{"compound": "t-ZrO2:Bi (P42/nmc) with 6.25% Bi on the cation sublattice and 1.56% charge-compensating V_O on the O sublattice", "system": "unstressed, disorder represented by a single Zr30Bi2O63 quasirandom cell", "method": "r²SCAN+rVV10", "remark": "this method missed its lab check", "mean static relative permittivity at constant strain": 46.8, "lowest principal clamped static permittivity ε^S": 20.9, "intermediate principal static dielectric constant at constant strain": 54.3, "largest principal static εr at constant strain": 65.3}
{"compound": "Ruddlesden-Popper phase Sr5Ti4O13", "system": "(001) film at +3% biaxial strain, space group Cmc21, the ideal Ruddlesden-Popper cell's axes a ≤ b, single domain at 0 K and fixed strain", "method": "LDA", "remark": "the same calculation in r2SCAN+rVV10 missed its lab check; the cell is polar, so this may be a frozen ferroelectric's response", "directionally averaged static relative permittivity εr": 47.4, "out-of-plane static κ": 29.2, "static κ along the a axis": 56.5, "εb(0)": 56.5, "εc(0)": 29.2}
{"compound": "Sr- and Mo-codoped o-ZrO2 (Pca2₁), Sr at 6.25% and Mo at 6.25% of the cation sublattice", "system": "unstressed, disorder represented by a single Zr28Sr2Mo2O64 quasirandom cell", "method": "r2SCAN", "remark": "the polar phase is strongly distorted; functionals disagree widely", "mean static relative permittivity at constant strain": 55.6, "static relative permittivity εr along the long axis a at constant strain": 23.5, "static dielectric constant along b at fixed strain": 35.7, "static relative permittivity εr along the polar c-axis at constant strain": 107.8}
{"compound": "t-HfO2:Cr (P42/nmc) with 6.25% Cr on the cation sublattice and 1.56% charge-compensating V_O on the O sublattice", "system": "unstressed, disorder represented by a single Hf30Cr2O63 quasirandom cell", "method": "r²SCAN+rVV10", "remark": "this method missed its lab check; the tetragonal cell is distorted, and is tetragonal only on average; functionals disagree widely", "mean static relative permittivity at constant strain": 61.2, "lowest principal clamped static permittivity ε^S": 17.6, "intermediate principal static dielectric constant at constant strain": 35.1, "largest principal static εr at constant strain": 130.8}
{"compound": "rutile-structured TiO2 with Ti-site Ge substitution (1 in 8 f.u.)", "system": "monodomain Cm phase, (110) film epitaxially constrained to the MoO2 lattice, ideal rutile frame with a ≤ b, fixed strain, T = 0 K", "method": "r²SCAN+rVV10 with PBEsol's Born charges and ε∞", "remark": "this method missed its lab check; for one orientation of the dopants; undoped rutile TiO2 comes out much too soft", "directionally averaged static relative permittivity εr": 55.3, "out-of-plane static κ": 59.0, "static κ along the a axis": 48.2, "εb(0)": 48.2, "εc(0)": 69.4}
{"compound": "Pca2₁ Hf0.5Zr0.5O2 with 6.25% Mg on cation sites, compensated by vacancies on 3.12% of O sites", "system": "(111) film, in-plane biaxial strain 0%, a single quasi-random Hf15Zr15Mg2O62 configuration", "method": "LDA", "remark": "not checked against measurements", "mean static relative permittivity at constant strain": 23.3, "film k value (static, out-of-plane, fixed strain)": 24.2, "mean optical dielectric constant": 5.16, "static relative permittivity εr along the long axis a at constant strain": 19.8, "static dielectric constant along b at fixed strain": 24.1, "static relative permittivity εr along the polar c-axis at constant strain": 26.0}
{"compound": "Ruddlesden-Popper phase Sr3Ti2O7", "system": "(001) film clamped to the lattice of SrMoO3, space group Cmc21, the ideal Ruddlesden-Popper cell's axes a ≤ b, single domain at 0 K and fixed strain", "method": "LDA", "remark": "the same calculation in r2SCAN+rVV10 missed its lab check; functionals give different space groups; the cell is polar, so this may be a frozen ferroelectric's response", "directionally averaged static relative permittivity εr": 141, "out-of-plane static κ": 23.3, "static κ along the a axis": 200, "εb(0)": 200, "εc(0)": 23.3}
{"compound": "perovskite SrTiO3 with 2 Ti replaced by Zr in a supercell of 8 formula units", "system": "one quasi-random cell, stress-free, space group Cc, pseudocubic axes a ≤ b ≤ c, single domain at 0 K and fixed strain", "method": "r²SCAN+rVV10 with PBEsol's Born charges and ε∞", "remark": "this method missed its lab check; a very soft mode makes the permittivity uncertain along one axis; functionals disagree over twofold along one direction; the cell is polar, so this may be a frozen ferroelectric's response; omits the quantum motion that keeps real SrTiO3 non-polar", "directionally averaged static relative permittivity εr": 150, "static κ along the a axis": 200, "εb(0)": 200, "εc(0)": 50.1}
{"compound": "polar orthorhombic (Pca21) ZrO2 with Cd on 3.12% of the cation sites and compensating vacancies on 1.56% of the O sites", "system": "stress-free, one quasi-random Zr31CdO63 cell", "method": "PBEsol", "mean static relative permittivity at constant strain": 26.2, "static relative permittivity εr along the long axis a at constant strain": 22.6, "static dielectric constant along b at fixed strain": 28.1, "static relative permittivity εr along the polar c-axis at constant strain": 27.9}
{"compound": "Y- and Ta-codoped o-HfO2 (Pca2₁), Y at 3.12% and Ta at 3.12% of the cation sublattice", "system": "unstressed, disorder represented by a single Hf30YTaO64 quasirandom cell", "method": "LDA", "mean static relative permittivity at constant strain": 21.4, "static relative permittivity εr along the long axis a at constant strain": 19.3, "static dielectric constant along b at fixed strain": 23.7, "static relative permittivity εr along the polar c-axis at constant strain": 21.2}
{"compound": "perovskite compound SrSnO3", "system": "pseudomorphic (001) layer, in-plane strain εxx = εyy = -3%, I4/mcm, pseudocubic axes b ≥ a, one domain, constant-strain conditions at 0 K", "method": "PBEsol", "remark": "not checked against measurements; its symmetry isn't settled", "directionally averaged static relative permittivity εr": 17.3, "out-of-plane static κ": 17.8, "static κ along the a axis": 17.1, "εb(0)": 17.1, "εc(0)": 17.8}
{"compound": "t-ZrO2:Ga (P42/nmc) with 6.25% Ga on the cation sublattice and 1.56% charge-compensating V_O on the O sublattice", "system": "epitaxially strained to the (111) plane of the polar phase at +3% biaxial strain, in its own lowest-energy orientation, single Zr30Ga2O63 SQS", "method": "r²SCAN+rVV10", "remark": "this method missed its lab check; the tetragonal cell is distorted, and is tetragonal only on average", "mean static relative permittivity at constant strain": 42.5, "out-of-plane static dielectric constant (constant strain, fourfold axis ~55° from the surface normal)": 29.8, "lowest principal clamped static permittivity ε^S": 19.1, "intermediate principal static dielectric constant at constant strain": 36.2, "largest principal static εr at constant strain": 72.2}
{"compound": "monoclinic Hf0.5Zr0.5O2 (P21/c)", "system": "epitaxially strained to the (011) plane of the polar phase at -3% biaxial strain, in its own lowest-energy orientation, single Hf16Zr16O64 SQS", "method": "PBEsol", "remark": "not checked against measurements", "mean static relative permittivity at constant strain": 20.5, "static permittivity normal to the film (at fixed strain, with its long axis at about 45° to the film's normal, its twofold axis in the film's plane and the normal within its acute angle)": 18.9, "mean optical dielectric constant": 5.11, "lowest principal clamped static permittivity ε^S": 16.5, "intermediate principal static dielectric constant at constant strain": 20.3, "largest principal static εr at constant strain": 24.5}
{"compound": "Sc,F-codoped t-ZrO2 (P42/nmc) with 12.5% Sc on the cation sublattice and 6.25% F on the anion sublattice", "system": "unstressed, disorder represented by a single Zr28Sc4O60F4 quasirandom cell", "method": "r²SCAN+rVV10", "remark": "this method missed its lab check", "mean static relative permittivity at constant strain": 48.8, "lowest principal clamped static permittivity ε^S": 18.8, "intermediate principal static dielectric constant at constant strain": 50.2, "largest principal static εr at constant strain": 77.3}
{"compound": "HfO2 (polar orthorhombic, No. 29) doped with V on 3.12% of cation sites and N on 1.56% of anion sites", "system": "unstressed, disorder represented by a single Hf31VO63N quasirandom cell", "method": "r2SCAN", "mean static relative permittivity at constant strain": 22.7, "static relative permittivity εr along the long axis a at constant strain": 19.9, "static dielectric constant along b at fixed strain": 24.6, "static relative permittivity εr along the polar c-axis at constant strain": 23.6}
{"compound": "monoclinic HfO2, space group P21/c, with Ga on 12.5% and Nb on 12.5% of cation sites", "system": "unstressed, disorder represented by a single Hf24Ga4Nb4O64 quasirandom cell", "method": "PBEsol", "mean static relative permittivity at constant strain": 20.8, "lowest principal clamped static permittivity ε^S": 17.2, "intermediate principal static dielectric constant at constant strain": 21.5, "largest principal static εr at constant strain": 23.6}